crystal; space group; functional; mass density [g/cm³]; average nearest-neighbour interatomic distance [Å]; a [Å]; lattice parameter b [Å]; lattice parameter c [Å]
orthorhombic HgInGaTe4; Aem2, #39; PBEsol; 6.532; 2.698; 8.642; 8.599; 12.26